Computed values

Compound & Space group & Case & Functional & Remark & Result \\
\hline
cubic LiMgPdSb & F$\bar{4}$3m & r2SCAN-relaxed structure & r²SCAN + Boltzmann transport with a constant mean free path & this method missed its lab check; the lattice has imaginary phonons at 295 K in one or more functionals; the bands' parts of the mean Hall coefficient nearly cancel, so unequal scattering could change even its sign & low-field ordinary Hall constant at 295 K (positive if hole-like) 7.77 ×10⁻¹⁰ m³/C \\
Y5Ir2 & C2/c & r2SCAN structure, axes b < c < a & r²SCAN + Boltzmann transport with a constant mean free path & this method missed its lab check; a component's sign depends on the scattering that is assumed; the bands' parts of the mean Hall coefficient nearly cancel, so unequal scattering could change even its sign & direction-averaged ordinary low-field Hall coefficient R$_H$ at 295 K (negative for electrons) -2.45 ×10⁻¹⁰ m³/C \\
hexagonal LaPdHg & P$\bar{6}$2m & r2SCAN-relaxed structure & r²SCAN + Boltzmann transport with a constant mean free path & this method missed its lab check; the bands' parts of the mean Hall coefficient nearly cancel, so unequal scattering could change even its sign & normal Hall coefficient at 295 K (low field along a, negative for n-type conduction) -0.574 ×10⁻¹⁰ m³/C; low-field ordinary Hall coefficient R$_H$ at 295 K for B ∥ c -0.980 ×10⁻¹⁰ m³/C; direction-averaged ordinary low-field Hall coefficient R$_H$ at 295 K (negative for electrons) -0.709 ×10⁻¹⁰ m³/C \\
LaAl4 & I4/mmm & r2SCAN structure & LAK + Boltzmann transport with a constant mean free path & the same calculation in r2SCAN missed its lab check & normal Hall coefficient at 295 K (low field along a, negative for n-type conduction) 2.13 ×10⁻¹⁰ m³/C; low-field ordinary Hall coefficient R$_H$ at 295 K for B ∥ c 4.52 ×10⁻¹⁰ m³/C; direction-averaged ordinary low-field Hall coefficient R$_H$ at 295 K (negative for electrons) 2.93 ×10⁻¹⁰ m³/C \\
Ru & - & r2SCAN-relaxed structure & LAK + Boltzmann transport with a constant relaxation time & the same calculation in r2SCAN missed its lab check on Hall coefficients for a constant mean free path & normal Hall coefficient at 295 K (low field along a, negative for n-type conduction) 0.969 ×10⁻¹⁰ m³/C; low-field ordinary Hall coefficient R$_H$ at 295 K for B ∥ c 0.845 ×10⁻¹⁰ m³/C; direction-averaged ordinary low-field Hall coefficient R$_H$ at 295 K (negative for electrons) 0.928 ×10⁻¹⁰ m³/C \\
orthorhombic Ga & Cmcm & structure optimized with r2SCAN, axes chosen so that b > c > a & r²SCAN + SOC + Boltzmann transport with a constant relaxation time & the same calculation in r2SCAN missed its lab check on Hall coefficients for a constant mean free path; the lattice has imaginary phonons at 295 K in one or more functionals; the mean Hall coefficient's sign depends on the scattering that is assumed & normal Hall coefficient at 295 K (low field along a, negative for n-type conduction) 0.053 ×10⁻¹⁰ m³/C; 295 K ordinary Hall coeff. (low field, B along b, − for electrons, + for holes) 0.257 ×10⁻¹⁰ m³/C; low-field ordinary Hall coefficient R$_H$ at 295 K for B ∥ c 0.080 ×10⁻¹⁰ m³/C; direction-averaged ordinary low-field Hall coefficient R$_H$ at 295 K (negative for electrons) 0.130 ×10⁻¹⁰ m³/C \\
Y3Cu4Si4 & Immm & r2SCAN structure, axes a < b < c & LAK + Boltzmann transport with a constant mean free path & the same calculation in r2SCAN missed its lab check; so anisotropic that a polycrystal's value can lie far from the mean & normal Hall coefficient at 295 K (low field along a, negative for n-type conduction) 3.89 ×10⁻¹⁰ m³/C; 295 K ordinary Hall coeff. (low field, B along b, − for electrons, + for holes) 7.52 ×10⁻¹⁰ m³/C; low-field ordinary Hall coefficient R$_H$ at 295 K for B ∥ c 12.3 ×10⁻¹⁰ m³/C; direction-averaged ordinary low-field Hall coefficient R$_H$ at 295 K (negative for electrons) 7.91 ×10⁻¹⁰ m³/C \\
rhombohedral ordered Mg$_{0.75}$Hg$_{0.25}$ & R32 & r2SCAN-relaxed structure & r²SCAN + Boltzmann transport with a constant relaxation time & this method missed its lab check on Hall coefficients for a constant mean free path; the mean Hall coefficient's sign depends on the scattering that is assumed & normal Hall coefficient at 295 K (low field along a, negative for n-type conduction) -0.255 ×10⁻¹⁰ m³/C; low-field ordinary Hall coefficient R$_H$ at 295 K for B ∥ c 2.08 ×10⁻¹⁰ m³/C; direction-averaged ordinary low-field Hall coefficient R$_H$ at 295 K (negative for electrons) 0.525 ×10⁻¹⁰ m³/C \\